First-principles data

Formula	Space group	Method	Energy of formation [eV/atom]	lab value
CmWO3N	No. 9	r2SCAN+rVV10	-2.48	-
LaMn4Ni3O12	No. 1	r2SCAN meta-GGA	-1.98	-
SmTaO4	I41/amd	DFT (PBE)	-3.14	-
F8HfLi2Mn	No. 82	r2SCAN+U	-3.54	-
Mn2N2Sr	No. 164	DFT (PBE)	-0.36	-
Cs2Nb3Se6Tc3	No. 174	r2SCAN+rVV10	-0.96	-
Mn2NiO6Y	No. 7	r2SCAN+U	-2.27	-
BaMn2O9P2	No. 5	r2SCAN+U	-2.57	-
CoO6Pa2	No. 12	r2SCAN+U	-3.35	-
Br2O2Sr2Zn	No. 11	HSEsol	-2.17	-
Cu2Gd2Mg	No. 127	DFT (PBE)	-0.24	-
LaP2Rh2	No. 139	DFT (PBE)	-1.09	-
lithium tetrafluoroborate (LiBF4)	No. 88	HSE06 hybrid DFT	-3.08	LiBF4 (P3121): formation enthalpy = -1838.4 kJ/mol (298 K)
Br4ClSb	No. 59	r2SCAN+D4	-0.51	-
AsO5Ta	No. 5	r2SCAN meta-GGA	-2.20	-
Hf6OsSb2	No. 189	r2SCAN meta-GGA	-0.54	-